1. IrZn$_8$ (#139): r2SCAN a 8.169 Å, c-axis lattice parameter 3.734 Å, ρ$_{calc}$ 9.533 g/cc, avg. NN distance r$_{NN}$ 2.671 Å, shortest interatomic distance d$_{min}$ 2.667 Å
2. Ba$_2$LuBiO$_6$ (#12): r2SCAN a 10.43 Å, unit cell dimension b 6.024 Å, c-axis lattice parameter 6.048 Å
3. Zr$_3$GeO$_8$ (#121), P$_{Ge}$, 1 in 4: r2SCAN a 5.013 Å, c-axis lattice parameter 10.51 Å, mean distance between the dopant and its 4 nearest neighbours 1.560 Å, relative change in volume per atom 0.028 %
4. Hf2Ta2Se7Te (Pm): r2SCAN+D3(BJ) a 6.311 Å, unit cell dimension b 3.645 Å, c-axis lattice parameter 12.68 Å
5. Nb2Mo2AlC3 (P63/mmc), Cd substituting for Al, 25% Cd: r2SCAN a 3.120 Å, c-axis lattice parameter 23.91 Å, mean distance between the dopant and its 12 nearest neighbours 3.081 Å, relative change in volume per atom 1.020 %
6. CdZnSnO$_4$ (#51), Cl$_{O}$ (5-fold site), 12.5% Cl: r2SCAN a 6.546 Å, unit cell dimension b 3.359 Å, c-axis lattice parameter 8.822 Å, relative change in volume per atom 7.214 %
7. WTi$_3$C$_4$ (#139), Re$_{W}$, 1 in 4: r2SCAN a 4.315 Å, c-axis lattice parameter 8.650 Å, mean distance between the dopant and its 6 nearest neighbours 2.172 Å, relative change in volume per atom -0.373 %
8. Fr$_4$HfTe$_4$ (#42): HSE06 a 11.19 Å, unit cell dimension b 11.19 Å, c-axis lattice parameter 15.59 Å, ρ$_{calc}$ 5.382 g/cc, avg. NN distance r$_{NN}$ 3.282 Å, mean bond length at the Hf site for 4-fold coordination 2.723 Å